DFT results

* Ag5La (space group #216): r2SCAN shortest Ag–Ag distance 2.77 Å, nearest-neighbour bond length d(La–Ag) 3.27 Å